{"formula": "AlN (10-10) bearing one NH2 on every topmost Al atom and one H on every topmost N atom", "case": "recoil ejection of NH2 from the surface, individual trajectory after a 5.448 eV surface-normal kick toward the vacuum on NH2 as a whole, linked to the slab by 1 N–Al bond, its N located 0.77 Å below the uppermost atom, 0.93 nm² cell at 0 K", "xc": "r2SCAN molecular dynamics", "local moment μ(NH2) (within atomic spheres, t = 6.89 fs) [Bohr magnetons]": 0.00, "local moment μ(NH2) (within atomic spheres, t = 14.95 fs) [Bohr magnetons]": 0.00, "local moment μ(NH2) (within atomic spheres, t = 25.42 fs) [Bohr magnetons]": 0.00, "local moment μ(NH2) (within atomic spheres, t = 38.92 fs) [Bohr magnetons]": 0.46, "local moment μ(NH2) (within atomic spheres, t = 55.42 fs) [Bohr magnetons]": 0.55, "local moment μ(NH2) (within atomic spheres, t = 73.42 fs) [Bohr magnetons]": 0.54}